{"formula": "Ni1 Pd1", "case": "(001) film, about 9 Å thick ({311} on the underlying cubic axes), with Pt for the outermost Pd", "xc": "LDA", "net spin moment [μB per atom]": 0.51}
{"formula": "Co5 Pd1 V4", "sg": "Cm, No. 8", "xc": "r2SCAN", "remark": "doubtful", "net spin moment [μB per atom]": 0.18}
{"formula": "Cu1 Ni1 (10-10)", "sg": "P63/mmc, No. 194", "case": "8.6 Å film", "xc": "PBEsol", "net spin moment [μB per atom]": 0.16}
{"formula": "CoPt4Ni4", "sg": "I4/mmm", "xc": "PBEsol", "net spin moment [μB per atom]": 0.67}
{"formula": "Co1 Rh1 Sn1 Zn1 (110)", "sg": "F-43m, No. 216", "case": "8.6 Å film", "xc": "r2SCAN", "net spin moment [μB per atom]": 0.35}
{"formula": "Cr1 Cu8 (110)", "sg": "I4/mmm, No. 139", "case": "10.8 Å film", "xc": "PBEsol", "net spin moment [μB per atom]": 0.42}
{"formula": "SrCuMnSe3", "sg": "P21/m", "case": "(010) surface, 5.9 Å film", "xc": "PBEsol", "net spin moment [μB per atom]": 0.67}
{"formula": "Ce1 Ge2 Ir2 (100)", "sg": "P4/nmm, No. 129", "case": "8.4 Å film", "xc": "PBEsol", "net spin moment [μB per atom]": 0.01}
{"formula": "Mn2AlB2 MAB phase", "xc": "PBEsol", "net spin moment [μB per atom]": 0.12}
{"formula": "Co1 Cr1 P1 (001)", "sg": "Pnma, No. 62", "case": "13.1 Å film", "xc": "PBEsol", "net spin moment [μB per atom]": 0.59}
{"formula": "IrCo8", "sg": "I4/mmm", "xc": "HSEsol", "net spin moment [μB per atom]": 1.82}
{"formula": "O4 V1 W1 (001)", "sg": "P-421m, No. 113", "case": "11.1 Å film", "xc": "r2SCAN", "net spin moment [μB per atom]": 0.33}
{"formula": "Al5 Ni1", "case": "(110) film, about 8 Å thick, with Co for the outermost Al", "xc": "r2SCAN", "net spin moment [μB per atom]": 0.63}
{"formula": "Co3PdNi2", "sg": "P4/mmm", "case": "(110) surface, 7.1 Å film", "xc": "HISS", "remark": "doubtful: the cells may be in different spin or electronic states, so their differences needn't come from the stated change", "net spin moment [μB per atom]": 1.35}
{"formula": "Co2 Ni3 Pt1 (010)", "sg": "Amm2, No. 38", "case": "6.4 Å film", "xc": "optPBE-vdW", "net spin moment [μB per atom]": 1.03}
{"formula": "Hf3 N1 Si1", "case": "(110) film, about 10 Å thick (on the ordered crystal's own axes), with Ti for the outermost Hf", "xc": "vdW-DF2", "net spin moment [μB per atom]": 0.00}